DFT results

## V3O5F3 [Cc], (010) surface, ending in F over F and 2 O, from the bulk band edges
r2SCAN+U results
electron affinity: 6.43 eV